DFT results

rutile TiO2 (P42/mnm), pair made of Ga replacing Ti and a vacancy on the O sublattice, charge 0, spin 1/2, about C1 symmetry, nucleus: Ti with 6 O at 1.86 to 2.03 Å, 2.83 Å from the atom with the most spin; PBEsol on HSE06 geometries (remark: the defect's images may have set the spin's place); net spin within the atom's Voronoi cell 0.119 electrons
cubic Y2O3 (Ia-3), Hf on Y's site next to a vacancy of Y, charge -1, spin 1/2, on the Y site with 6 O at a mean 2.28 Å and the Y site with 6 O at a mean 2.28 Å, about C1 symmetry, nucleus: Hf with 6 O at 1.98 to 2.27 Å, part of the defect, 5.67 Å from the atom with the most spin; hybrid DFT (HSE06) (remark: this charge is never the stable one); net spin within the atom's Voronoi cell 0.000 electrons
4H-SiC (P63mc), pair made of Al replacing Si and F in an interstitial position, 4H polytype, charge -1, spin 1/2, on the hexagonal site of Si, about C1 symmetry, nucleus: Si with 4 C at 1.83 to 1.89 Å, 1.83 Å from the atom with the most spin, mean of 2 alike; PBEsol on HSE06 geometries (remark: this charge is never the stable one); net spin within the atom's Voronoi cell 0.016 electrons
β-Ga2O3 (C2/m), pair made of C replacing O and Fe replacing Ga, charge +1, spin 2, on the Ga site with 6 O at a mean 2.00 Å and the O site with 3 Ga at a mean 1.87 Å, about Cs symmetry, nucleus: Fe with 5 O at 1.93 to 2.10 Å and 1 C at 2.09 Å, part of the defect and with the most spin; DD-PBE0 on HSE06 geometries (remark: may be spin-contaminated); net spin within the atom's Voronoi cell 4.041 electrons
β-Si3N4, pair made of B replacing Si and Ti replacing Si, charge 0, spin 1/2, about Cs symmetry, nucleus: Si with 4 N at 1.70 to 1.78 Å, 1.78 Å from the atom with the most spin; DD-PBE0 on HSE06 geometries; net spin within the atom's Voronoi cell 0.005 electrons
zinc-blende SiGe, Fe replacing Si, an ordered alloy, charge 0, spin 2, about C3v symmetry, nucleus: Ge with 3 Si at 2.38 to 2.41 Å and 1 Fe at 2.43 Å, 2.43 Å from the atom with the most spin, mean of 3 alike; DD-PBE0 on HSE06 geometries; net spin within the atom's Voronoi cell 0.091 electrons
monoclinic ZrO2 (P21/c), Cl on O's site next to Ta on Zr's site, charge 0, spin 1, on the O site with 3 Zr at a mean 2.09 Å, about C1 symmetry, nucleus: Cl with 1 Ta at 2.36 Å, 2 Zr at 2.44 to 2.61 Å and 3 O at 2.65 to 2.71 Å, part of the defect, 2.36 Å from the atom with the most spin; DD-PBE0 on HSE06 geometries; net spin within the atom's Voronoi cell 0.057 electrons
monoclinic HfO2 (P21/c), W on Hf's site next to a vacancy of O, charge -2, spin 1, on the O site with 3 Hf at a mean 2.08 Å, about C1 symmetry, nucleus: Hf with 7 O at 2.05 to 2.26 Å, 3.73 Å from the atom with the most spin; hybrid DFT (HSE06) (remark: the ground state is unsure); net spin within the atom's Voronoi cell 0.010 electrons; atomic d spin population ρ_d (PAW sphere) 0.009 electrons
α-quartz GeO2 (P3121), P on Ge's site next to Y on Ge's site, charge +1, spin 1/2, about C1 symmetry, nucleus: P with 4 O at 1.49 to 1.56 Å, part of the defect, 3.65 Å from the atom with the most spin; hybrid DFT (HSE06) (remark: a lower, rearranged state exists); net spin within the atom's Voronoi cell 0.000 electrons
Ge-I, pair made of a substitutional Al atom and a substitutional N atom, at the measured lattice, charge -1, spin 1/2, about Cs symmetry, nucleus: Ge with 4 Ge at 2.45 Å, 4.06 Å from the atom with the most spin; r2SCAN on HSE06 geometries (remark: this charge is never the stable one); net spin within the atom's Voronoi cell 0.031 electrons
diamond cubic Si (Fd-3m), Au on Si's site next to interstitial Cr, charge -1, spin 2, about Cs symmetry, nucleus: Si with 3 Si at 2.34 to 2.36 Å, 1 Au at 2.48 Å and 1 Cr at 2.68 Å, 2.68 Å from the atom with the most spin, mean of 2 alike; hybrid DFT (HSE06) (remark: sensitive to the k-mesh); net spin within the atom's Voronoi cell -0.097 electrons; s-projected spin magnetization within the atom's PAW sphere -0.015 electrons; l = 1 component of the spin population in the atom's PAW sphere -0.048 electrons; atomic d spin population ρ_d (PAW sphere) 0.004 electrons
hafnon (HfSiO4), Co replacing Hf, charge -1, spin 2, about C2v symmetry, nucleus: Si with 4 O at 1.63 to 1.64 Å, 3.61 Å from the atom with the most spin, mean of 2 alike; DD-PBE0 on HSE06 geometries; net spin within the atom's Voronoi cell 0.006 electrons
zinc-blende GaAs (F-43m), pair made of Sn replacing Ga and a vacancy on the Ga sublattice, charge -1, spin 1/2, about C1 symmetry, nucleus: Sn with 4 As at 2.58 to 2.61 Å, part of the defect, 4.6 Å from the atom with the most spin; DD-PBE0 on HSE06 geometries (remark: probably depends on the cell's size; sensitive to the k-mesh); net spin within the atom's Voronoi cell 0.001 electrons
zinc-blende GaP (F-43m), pair made of O replacing P and a vacancy on the Ga sublattice, charge -1, spin 1/2, about C1 symmetry, nucleus: Ga with 4 P at 2.33 to 2.38 Å, 2.33 Å from the atom with the most spin; hybrid DFT (HSE06); net spin within the atom's Voronoi cell 0.008 electrons; s-projected spin magnetization within the atom's PAW sphere -0.003 electrons; atomic d spin population ρ_d (PAW sphere) 0.007 electrons
hexagonal La2O3 (P-3m1), pair made of Al replacing La and Y replacing La, charge +1, spin 1/2, about C1 symmetry, nucleus: La with 7 O at 2.35 to 2.69 Å, 2.6 Å from the atom with the most spin; PBEsol on HSE06 geometries (remark: a lower, rearranged state exists); net spin within the atom's Voronoi cell -0.002 electrons
rock-salt MgO, pair made of Sc replacing Mg and Ti replacing Mg, charge +1, spin 1, about C2v symmetry, nucleus: Ti with 6 O at 2.13 to 2.16 Å, part of the defect and with the most spin; hybrid DFT (HSE06); net spin within the atom's Voronoi cell 1.558 electrons; s-projected spin magnetization within the atom's PAW sphere 0.009 electrons; l = 1 component of the spin population in the atom's PAW sphere 0.012 electrons; atomic d spin population ρ_d (PAW sphere) 1.474 electrons
cubic BN, Cu replacing B, charge +1, spin 3/2, about Td symmetry, nucleus: Cu with 4 N at 1.80 Å, part of the defect and with the most spin; DD-PBE0 on HSE06 geometries; net spin within the atom's Voronoi cell 0.841 electrons
hexagonal GaN, pair made of Mn replacing Ga and F in an interstitial position, charge +2, spin 1/2, about Cs symmetry, nucleus: Ga with 4 N at 1.93 to 1.99 Å, 3.19 Å from the atom with the most spin, mean of 2 alike; hybrid DFT (HSE06) (remark: may be spin-contaminated); net spin within the atom's Voronoi cell 0.009 electrons; s-projected spin magnetization within the atom's PAW sphere 0.003 electrons; l = 1 component of the spin population in the atom's PAW sphere 0.006 electrons
low quartz (SiO2), pair made of S replacing O and a vacancy on the Si sublattice, charge +1, spin 1/2, about C1 symmetry, nucleus: Si with 4 O at 1.59 to 1.66 Å, 2.91 Å from the atom with the most spin; r2SCAN on HSE06 geometries (remark: this charge is never the stable one); net spin within the atom's Voronoi cell 0.002 electrons
bixbyite In2O3 (Ia-3), Tc on In's site, charge +3, spin 1/2, on the In site with 6 O at a mean 2.19 Å, about C2 symmetry, nucleus: In with 5 O at 2.08 to 2.20 Å, 3.48 Å from the atom with the most spin, mean of 2 alike; PBEsol on HSE06 geometries; net spin within the atom's Voronoi cell 0.001 electrons
zircon (ZrSiO4), pair made of a vacancy on the O sublattice and a vacancy on the O sublattice, charge -1, spin 1/2, about C2 symmetry, nucleus: O with 1 Si at 1.63 Å and 2 Zr at 2.14 to 2.27 Å, 4.03 Å from the atom with the most spin, mean of 2 alike; r2SCAN on HSE06 geometries (remark: this charge is never the stable one); net spin within the atom's Voronoi cell 0.005 electrons
ZrHfO4 (Pc), pair made of Y replacing Zr and H in an interstitial position, polar orthorhombic phase, Hf and Zr in alternate (001) planes, charge -1, spin 1/2, about C1 symmetry, nucleus: Zr with 7 O at 2.04 to 2.31 Å, 3.55 Å from the atom with the most spin; hybrid DFT (HSE06) (remark: this charge is never the stable one); net spin within the atom's Voronoi cell 0.009 electrons; s-projected spin magnetization within the atom's PAW sphere 0.002 electrons; atomic d spin population ρ_d (PAW sphere) 0.007 electrons
tetragonal TiSrO3 (I4/mcm), Ag replacing Ti, charge 0, spin 1/2, about C1 symmetry, nucleus: Ag with 6 O at 1.97 to 2.11 Å, part of the defect and with the most spin; DD-PBE0 on HSE06 geometries (remark: this charge is never the stable one; some of the distortion may be the host's own); net spin within the atom's Voronoi cell 0.362 electrons
α-Al2O3 (R-3c), Rh replacing Al, charge -2, spin 1, about C3 symmetry, nucleus: Rh with 6 O at 2.13 to 2.27 Å, part of the defect and with the most spin; PBEsol on HSE06 geometries; net spin within the atom's Voronoi cell 1.529 electrons